DFT results

Crystal; Case; Method; Remark; Result
Pa-3 PtP2(110) on F-43m GaN(110); -; r²SCAN+rVV10; -; "interface separation energy 2.02 J m-2; minimum interfacial distance 1.67 Å; interface dipole Δ 0.53 eV"
hexagonal NbN(101̄0) contact to Si₂N₂O(010); -; r²SCAN+rVV10 with HSE06 band edges; this method failed a lab check: a barrier's change between two metals on one substrate; "Schottky barrier to the conduction band 4.90 eV; Schottky barrier to the valence band 1.75 eV"
Si(100) contacted by ZrSi, with segregated Mo; -; r²SCAN with HSE06 band edges; this method failed its lab check; "Schottky barrier to the conduction band 0.48 eV; Schottky barrier to the valence band 0.64 eV"
Mg₂Sn(111)/InPS₄(100) heterostructure; -; r²SCAN+rVV10 with HSE06 band edges; -; "valence band offset E_v(Mg₂Sn) − E_v(InPS₄) 1.48 eV; conduction band offset E_c(Mg₂Sn) − E_c(InPS₄) -1.94 eV"
TaB₂(101̄2)/MnAl(001) stack; -; r²SCAN+rVV10; -; "interface separation energy 3.75 J m-2; minimum interfacial distance 2.04 Å; contact potential difference Φ(TaB₂) − Φ(MnAl) 1.19 eV"
AuSn₄(001) contact to InGaO₃(0001); -; r²SCAN+rVV10 with HSE06 band edges; this method failed a lab check: a barrier's change between two metals on one substrate; "Schottky barrier to the conduction band -0.30 eV; Schottky barrier to the valence band 3.60 eV"
cubic GaN(110)/PbS(100) heterostructure; -; r²SCAN+rVV10 with HSE06 band edges; -; valence band offset E_v(GaN) − E_v(PbS) -1.42 eV
P4/mbm Hf3Ge2(100) on Pbca HfO2(010); -; r²SCAN+rVV10; -; "minimum interfacial distance 2.04 Å; interface dipole Δ -0.24 eV"
LaNbO₄(110)/RuSb₂(010) heterostructure; -; r²SCAN+rVV10 with HSE06 band edges; -; "valence band offset E_v(LaNbO₄) − E_v(RuSb₂) -1.17 eV; conduction band offset E_c(LaNbO₄) − E_c(RuSb₂) 3.57 eV"
crystalline HfNbC₂/amorphous Al₂O₃, interfacial oxygen 4.5 nm⁻²; -; r²SCAN; a learned potential made the glass; work function of the separated electrode 4.790 eV
Ge(100)/Zn₃P₂(001) heterostructure; -; r²SCAN+rVV10 with HSE06 band edges; -; "valence band offset E_v(Ge) − E_v(Zn₃P₂) 0.86 eV; conduction band offset E_c(Ge) − E_c(Zn₃P₂) 0.36 eV"
V₂B₃(010)/TbHg(110) stack; -; r²SCAN+rVV10; -; "interface separation energy 3.16 J m-2; minimum interfacial distance 2.73 Å; contact potential difference Φ(V₂B₃) − Φ(TbHg) 0.53 eV"
amorphous Ge₀.₇Ga₀.₃O₁.₈₅ on 4H-SiC; -; r²SCAN with hybrid band edges; "a learned potential made the glass; this method failed a lab check: barrier for electrons"; conduction band discontinuity (Ge₀.₇Ga₀.₃O₁.₈₅ relative to 4H-SiC) -0.28 eV
ZrW₂(100)/PrScO₃(100) stack; -; r²SCAN+rVV10; -; "minimum interfacial distance 2.11 Å; interface dipole Δ 0.78 eV"
CdTe/Hg₀.₆₈₇₅Cd₀.₃₁₂₅S₀.₁₂₅Se₀.₀₆₂₅Te₀.₈₁₂₅ heterojunction, pseudomorphic on MgTe(001); -; HSE06 + SOC; -; "conduction band offset E_c(Hg₀.₆₈₇₅Cd₀.₃₁₂₅S₀.₁₂₅Se₀.₀₆₂₅Te₀.₈₁₂₅) − E_c(CdTe) -0.980 eV; valence band offset E_v(CdTe) − E_v(Hg₀.₆₈₇₅Cd₀.₃₁₂₅S₀.₁₂₅Se₀.₀₆₂₅Te₀.₈₁₂₅) -0.206 eV; theoretical energy gap of CdTe 1.258 eV; theoretical energy gap of Hg₀.₆₈₇₅Cd₀.₃₁₂₅S₀.₁₂₅Se₀.₀₆₂₅Te₀.₈₁₂₅ 0.072 eV"
Ni₂B(110) contact to Sr₂PdO₃(001); -; r²SCAN+rVV10 with HSE06 band edges; this method failed a lab check: a barrier's change between two metals on one substrate; "Schottky barrier to the conduction band 0.51 eV; Schottky barrier to the valence band 1.52 eV"
germanium substituting for gallium at the Au(001)/GaAs(001) interface; at a coverage of 0.78 × 10¹⁴ atoms cm⁻²; r²SCAN; "the reference site may not be converged; an idealized interface; this method failed its lab check on Si and Ge"; interfacial segregation energy relative to bulk GaAs -0.82 eV
cubic ZrO₂(111)/CdAs₂(100) heterostructure; -; r²SCAN+rVV10 with HSE06 band edges; -; "valence band offset E_v(ZrO₂) − E_v(CdAs₂) -3.61 eV; conduction band offset E_c(ZrO₂) − E_c(CdAs₂) 0.47 eV"
ML MoSi₂N₄/NiSi₂(110) interface; -; r²SCAN+rVV10 with HSE06 band edges; this method failed a lab check: a barrier's change between two contacts, against spectra; "Schottky barrier to the conduction band 0.931 eV; Schottky barrier to the valence band 1.446 eV"
amorphous Ga0.9Be0.1O1.05N0.26 on GaN; -; dielectric-dependent PBE0; a learned potential made the glass; theoretical insulator band gap 4.040 eV
HfN(100)/CuS₂(100) stack; -; r²SCAN+rVV10; -; "interface separation energy 2.39 J m-2; minimum interfacial distance 2.44 Å; contact potential difference Φ(HfN) − Φ(CuS₂) -3.14 eV"
ML SnS₂/PtTe₂ interface; -; r²SCAN+rVV10; -; "unrelaxed W_sep 0.267 J m-2; monolayer–substrate separation 3.377 Å; contact work function 4.375 eV; vacuum level shift on adding the 2D layer 0.797 eV"
I-4 ZnGa2Te4(100) on F-43m LuNiSb(100); -; r²SCAN+rVV10; -; "interface separation energy 1.06 J m-2; minimum interfacial distance 2.44 Å; interface dipole Δ 1.43 eV"
amorphous SnₓSi₁₋ₓO₂ (x = 0.6) on GaN; -; r²SCAN with hybrid band edges; "a learned potential made the glass; this method failed a lab check: barrier for electrons"; conduction band discontinuity (Sn₀.₆Si₀.₄O₂ relative to GaN) -0.202 eV
β-Ga₂O₃(100) contacted by VIr; -; r²SCAN with HSE06 band edges; this method failed its lab check; "Schottky barrier to the conduction band 0.39 eV; Schottky barrier to the valence band 3.80 eV"
amorphous La₀.₅Ta₀.₅O₁.₂₂N₀.₅₂ on GaN; -; r²SCAN; a learned potential made the glass; "ρ (insulator) 7.178 g/cm³; insulator's high-frequency relative permittivity ε_∞ 4.881"
Cu(001) deposited on Ca-terminated CaZrO₃(010) (orthorhombic perovskite structure); -; r²SCAN+rVV10; -; equilibrium interfacial distance d_0 2.26 Å
NbBO₄(110)/cubic GeTe(100) stack; -; r²SCAN+rVV10; -; "interface separation energy 0.19 J m-2; minimum interfacial distance 1.93 Å; interface dipole Δ 1.07 eV"
Na(110) deposited on KMgF₃(110) (cubic perovskite structure); -; r²SCAN+rVV10; -; equilibrium interfacial distance d_0 1.94 Å
NbSe₂(0001) contact to Bi₂TeO₆(110); -; r²SCAN+rVV10 with HSE06 band edges; this method failed a lab check: a barrier's change between two metals on one substrate; "Schottky barrier to the conduction band 1.55 eV; Schottky barrier to the valence band 1.42 eV"
CuZn(110) deposited on YF₃(111) (β-YF3 structure); -; r²SCAN+rVV10; this method failed a lab check: a work of adhesion's change between two substrates; "work of interfacial separation per unit area 0.48 J m-2; adhesion work (no more than twice the surface energy of the metal) 0.48 J m-2; Young's contact angle 135 °"
Cr₅B₃(112)/PbS(111) stack; -; r²SCAN+rVV10; this method failed a lab check: work of separation; interface separation energy 2.45 J m-2